- In4SbAs3 (P-43m): PET-OMat-S (machine-learned potential) max. Γ phonon freq. (computed cell) 191.1 cm^-1, E_mix (ref. InAs and InSb, both F4̄3m) 13.87 meV/atom
- rock-salt rubidium fluoride: DFT-PBEsol max. Γ phonon freq. (computed cell) 170.7 cm^-1
- Al₃GaAs₄ (#215): PET-OMAD-S (machine-learned potential) max. Γ phonon freq. (computed cell) 362.4 cm^-1, E_mix (ref. GaAs and AlAs, both F4̄3m) 3.034 meV/atom
- TaNbTe₈ (#89): DFT-PBE (remark: doubtful: the k-mesh, or the interpolation on it, may be too coarse) max. Γ phonon freq. (computed cell) 208.2 cm^-1
- Ca₆Ge₂SO (#225): DFT (LDA) max. Γ phonon freq. (computed cell) 395.0 cm^-1
- Ga₄Sb₃P (#215): PET-OMat-S (machine-learned potential) max. Γ phonon freq. (computed cell) 289.0 cm^-1
- cubic perovskite strontium hafnate: DFT-PBEsol max. Γ phonon freq. (computed cell) 878.2 cm^-1
- Zn₄SeS₃ (#215): Stillinger-Weber (force field) max. Γ phonon freq. (computed cell) 452.6 cm^-1, E_mix (ref. ZnS and ZnSe, both F4̄3m) 11.78 meV/atom
- lithium metasilicate (#36): DFT-PBEsol max. Γ phonon freq. (computed cell) 1013 cm^-1
- MgZn₂As₂P₄ (#111): PET-MAD-S 1.6 (machine-learned potential) max. Γ phonon freq. (computed cell) 356.9 cm^-1
- BaSr₃S₆ (#44): PET-OMat-S+D3(BJ) (machine-learned potential) max. Γ phonon freq. (computed cell) 473.6 cm^-1, E_mix (ref. Ba₂S₃ and Sr₂S₃, both I41md) 19.36 meV/atom
- In₄Ga₄SbAs₃Bi₄ (#160): PET-OMAD-S (machine-learned potential) max. Γ phonon freq. (computed cell) 227.6 cm^-1, E_mix (ref. InGaSbBi and InGaAsBi, both R3m) -2.894 meV/atom
- Fe₃Pt₃Sb₂As (#174): MACE-MPA-0 (machine-learned potential) (remark: doubtful: it relaxed to a cell whose proportions differ from the given one's by over 8%) max. Γ phonon freq. (computed cell) 210.2 cm^-1
- Ta3SiGe4 (P-43m): PET-OMat-S (machine-learned potential) max. Γ phonon freq. (computed cell) 305.8 cm^-1
- SrPbZrRuO₆ (#82): MACE-MPA-0 (machine-learned potential) max. Γ phonon freq. (computed cell) 715.3 cm^-1, E_mix (ref. Sr₂ZrRuO₆ and Pb₂ZrRuO₆, both I4/m) 4.196 meV/atom
- CsKAgInCl₆ (#216): DFT-PBEsol max. Γ phonon freq. (computed cell) 286.6 cm^-1
- Pb3Hf2TiO9 (Cm): SevenNet-0 (machine-learned potential) max. Γ phonon freq. (computed cell) 777.5 cm^-1
- LaLuAl₂O₆ (#121): SevenNet-l3i5 (machine-learned potential) max. Γ phonon freq. (computed cell) 725.8 cm^-1
- Nb2Se8I (I422): MACE-MPA-0 (machine-learned potential) max. Γ phonon freq. (computed cell) 275.4 cm^-1
- Cd₄Se₃S (#215): revPBE+D3(BJ) max. Γ phonon freq. (computed cell) 263.2 cm^-1, E_mix (ref. CdSe and CdS, both F4̄3m) 3.544 meV/atom
- Rb₂SnBr₃I₃ (#42): PET-OMAD-S (machine-learned potential) max. Γ phonon freq. (computed cell) 201.3 cm^-1
- Al₃InP₂As₂ (#42): DFT-PBE max. Γ phonon freq. (computed cell) 398.6 cm^-1, E_mix (ref. In₂PAs and Al₂PAs, both P4̄m2) 5.346 meV/atom
- NbWHf₂O₈ (#6): MACE-MPA-0 (machine-learned potential) max. Γ phonon freq. (computed cell) 695.2 cm^-1
- SnSiC₂ (#115): PET-OMat-S (machine-learned potential) max. Γ phonon freq. (computed cell) 705.7 cm^-1, E_mix (ref. SiC and SnC, both F4̄3m) 110.9 meV/atom
- La₂YScO₆ (#8): DFT (LDA) max. Γ phonon freq. (computed cell) 582.6 cm^-1
- Be2TeSe (P-4m2): DFT-r2SCAN max. Γ phonon freq. (computed cell) 590.6 cm^-1
- HfPb₂Si₃N₈ (#6): SevenNet-l3i5 (machine-learned potential) max. Γ phonon freq. (computed cell) 919.6 cm^-1
- CsRbSnI₆ (#216): DFT (LDA) max. Γ phonon freq. (computed cell) 160.2 cm^-1
- BaSr₃Sn₄O₁₂ (#111): DFT-PBE max. Γ phonon freq. (computed cell) 703.2 cm^-1
- Nb₂SiN (#38): PET-MAD-S 1.6 (machine-learned potential) max. Γ phonon freq. (computed cell) 578.8 cm^-1
- LuYIr₆C₄ (#191): SevenNet-l3i5 (machine-learned potential) max. Γ phonon freq. (computed cell) 557.4 cm^-1
- InAlN₂ (#156): PET-OMat-S (machine-learned potential) max. Γ phonon freq. (computed cell) 693.5 cm^-1